DFT results

Crystal & Space group & Case & Theory & Remark & Result & experiment \\
\hline
Li2CoGeO4 & Pc & - & r2SCAN+U & - & theoretical density 4.00 g/cc; energy relative to competing phases -29 meV atom⁻¹ & - \\
tetragonal ordered Mg$_{0.25}$Cd$_{0.25}$Zn$_{0.5}$Te & I-42m, no. 121 & - & Boltzmann equation in r2SCAN+rVV10 & - & proportion of κ$_L$ due to wave-like phonon tunnelling at 300 K (Boltzmann equation, r2SCAN) 1.37 %; r2SCAN Boltzmann-transport lattice thermal conductivity anisotropy (highest/lowest direction) at 300 K 1.13; minimum over directions of the lattice thermal conductivity κ$_l$ at 300 K from r2SCAN Boltzmann transport 5.77 W m-1 K-1; mean phonon Γ/ω at 300 K (r2SCAN BTE) 1.16 %; average κ$_{lat}$ (r2SCAN+vdW, 300 K) 6.28 W m-1 K-1 & - \\
orthorhombic LiSrAs & Pnma, no. 62 & - & vdW-DF-cx & - & formation enthalpy -1.08 eV/atom & - \\
monoclinic YZr$_5$N$_4$ & C2/m, no. 12 & - & DFT-r2SCAN & - & G 105 GPa; tensile modulus 263 GPa & - \\
Zn2GeSiP4 & I-4 & - & DFT-r2SCAN & - & G 57 GPa; tensile modulus 142 GPa & - \\
hexagonal LiAgGa & P-6m2, no. 187 & spin-orbit: if heavy & DFT-r2SCAN & - & 300 K resistivity of 8-nm-wide square nanowires from r2SCAN, corrected for spin-orbit interaction where applicable 27.8 micro-ohm cm & - \\
rhombohedral Bi$_2$MgTe$_4$ & R-3m, no. 166 & temperature: 900, bands: hse06, doping: 20 & Boltzmann transport at a constant relaxation time (r2SCAN's bands fitted to HSE06's, with spin-orbit coupling) & - & Seebeck coefficient at 900 K and a hole concentration of 10²⁰ cm⁻³ in the constant relaxation time approximation 173 μV/K; hole m*$_{cond}$ at p = 10²⁰ cm⁻³ and 900 K 0.71 m₀; Fermi surface complexity factor at 900 K for a hole concentration of 10²⁰ cm⁻³ 0.8; p-type PF_max (900 K, τ = 10 fs) 30.6 μW/(cm K²); maximum p-type power factor along the best axis at 900 K (τ = 10 fs) 54.9 μW/(cm K²); p-type power factor anisotropy at 900 K (best-axis peak over worst-axis value at the same doping) 2.3 & - \\
tetragonal V$_2$SiO$_5$ & I4$_1$/amd, no. 141 & - & DFT-HSE06 & - & calculated energy band gap 2.99 eV & - \\
trigonal Sr$_5$Nb$_4$O$_{15}$ & P-3c1, no. 165 & - & Boltzmann equation in r2SCAN & - & proportion of κ$_L$ due to wave-like phonon tunnelling at 300 K (Boltzmann equation, r2SCAN) 37.85 %; mean relative phonon linewidth at 300 K (r2SCAN) 3.7 % & - \\
monoclinic TiTa$_5$C$_4$ & C2/m, no. 12 & - & the bands' velocities (r2SCAN, with PBEsol's spin-orbit correction) & - & plasma frequency ω$_p$ (r²SCAN, with any spin-orbit correction) 3.01 eV & - \\
BaCrTeO6 & C2 & - & DFT-r2SCAN & without scattering by spins & BTE-calculated LTC along the a axis at 300 K using r2SCAN 4.00 W m-1 K-1; κ$_L$ along b at 300 K (r2SCAN, phonon BTE) 3.81 W m-1 K-1; c-axis κ$_{lat}$ at 300 K from first-principles Boltzmann transport (r²SCAN) 2.23 W m-1 K-1; average LTC at 300 K excluding isotope scattering, from r2SCAN Boltzmann transport calculations 3.36 W m-1 K-1; r2SCAN Boltzmann-transport lattice thermal conductivity κ$_l$ along the best-conducting direction at 300 K 4.00 W m-1 K-1 & - \\
trigonal Bi$_2$Mg$_4$O$_9$ & P-3c1, no. 165 & - & DFT-HSE06 & - & magnetization M 0.00 μB/atom & - \\
cubic CdSe & F-43m, no. 216 & temperature: 300 & Boltzmann equation in PET-MAD, on a structure that the potential relaxed and DFT didn't & - & average lattice thermal conductivity at 300 K from the Boltzmann transport equation with a machine-learned potential 9.61 W m-1 K-1; MLIP-BTE lattice thermal conductivity κ$_L$ in the best-conducting direction at 300 K 9.61 W m-1 K-1; lowest principal lattice thermal conductivity (LTC) at 300 K from a phonon BTE calculation with a machine learning potential (MLP) 9.61 W m-1 K-1; max-to-min anisotropy ratio of the phonon thermal conductivity at 300 K from BTE calculations with a machine-learned force field 1.00; average lattice thermal conductivity without isotope scattering at 300 K from the Boltzmann transport equation with a machine-learned interatomic potential 9.90 W m-1 K-1; mean ratio of phonon linewidth to phonon frequency at 300 K from the Boltzmann equation with MLIP force constants 3.14 % & CdSe (wurtzite, P63mc): thermal conductivity = 0.09 W/(cm K) (300 K) \\
rhombohedral Sc$_2$PbTe & R-3m, no. 166 & - & r2SCAN+rVV10 & - & magnetization M 0.00 μB/atom & - \\
(101) tetragonal ordered AgGa$_{0.5}$Al$_{0.5}$S$_2$ surface & I-4, no. 82 & - & DFT-r2SCAN & - & surface energy σ 0.47 J/m² & - \\
Al2Se3 & Cc & - & Boltzmann equation in r2SCAN & - & proportion of κ$_L$ due to wave-like phonon tunnelling at 300 K (Boltzmann equation, r2SCAN) 1.59 %; r2SCAN anisotropy ratio (max/min) of the lattice thermal conductivity κ$_L$ at 300 K 1.67; lattice thermal conductivity along the least conductive direction at 300 K (r2SCAN) 4.18 W m-1 K-1; mean relative phonon linewidth at 300 K (r2SCAN) 0.9 %; direction-averaged lattice contribution to the thermal conductivity at 300 K from Boltzmann transport theory at the r2SCAN level 5.19 W m-1 K-1 & - \\